Crystal & System & Theory & Remark & Result \\
\hline
amorphous SiO2 with 4.1 OH per nm² & reaction [C5H13O2Si]* + Ru(dmbd)(CO)3 → [C5H13O2Si]Ru(dmbd)(CO)2* + CO (Ru(dmbd)(CO)3 = tricarbonyl(2,3-dimethylbutadiene)ruthenium) at a full inhibitor layer of trimethoxy(propyl)silane (bound by Si(nPr)(OMe)3 + H* → SiC5H13O2* + CH4O; 2.8 per nm²), 1.45 nm² cell & r²SCAN+rVV10 & not checked against measurements; one patch of a glass that a learned potential made; the slab has a lower form & ΔETS (vs. separated reactants) 1.38 eV; ETS − EIS, with the adsorbed state as initial state (IS) 1.98 eV; ΔE_rxn (separated reactants → adsorbed products) 1.34 eV; reaction energy between isolated reactants and isolated products 1.45 eV \\
amorphous mixed oxide of indium, gallium and zinc in the atomic proportions 3:1:1 & In atom (with a share of the trapped electrons; neighbours O at 2.24, 2.31, 2.34, 2.36 and 2.47 Å; nearest metal Zn at 3.04 Å; 3.02 Å from the defect) at interstitial H (charge -1; as a hydroxyl; nearest metals In at 2.7 Å, In at 2.7 Å, In at 3.0 Å, In at 3.3 Å and In at 3.5 Å) & HSE06 ΔSCF on r²SCAN geometries & not checked against measurements; a learned potential made the glass; it may ionize in a larger cell; metals trap two of the electrons, and in HSE06 such forms are almost never as stable as charge +1; without the cell's charged background, about 0.2 eV higher per unit of positive charge & In 3d core-level binding energy shift relative to the In average in the defect-free film -1.24 eV \\